gamma-InSe (R3m)
functional: PET-OMat-S+D3(BJ) (machine-learned potential)
elastic constant C44: 10.41 GPa
Poisson's ratio (Hill average): 0.276

RuNiAl4 (R-3m)
functional: PET-OMat-S (machine-learned potential)
elastic constant C44: 36.24 GPa

2H-SiC, starting prototype: wurtzite
functional: PET-MAD-S 1.6 (machine-learned potential)
elastic constant C44: 144.4 GPa
energy relative to the P63mc structure: 10.20 meV/atom
Poisson's ratio (Hill average): 0.174
Vickers hardness (empirical estimate): 25.90 GPa
longitudinal speed of sound in a polycrystal: 11.64 km/s
transverse speed of sound in a polycrystal: 7.311 km/s
expt.: SiC (4H, P63mc): Poisson's ratio 0.14 (single crystal, 298 K); SiC (phase not stated): longitudinal speed of sound 11.7 km/s (ceramic, armour-grade tile, density 3.155 g/cm3, ultrasonic), transverse speed of sound 7640 m/s (ceramic, density 3.1 g/cm3, acoustic microscopy pulse echo); SiC (α, P63mc): Vickers hardness 24 GPa (298 K, approximate value, micro Vickers indentation)

ordered In0.6Ga0.4N (R3m)
functional: DFT (PBE)
elastic constant C44: 53.66 GPa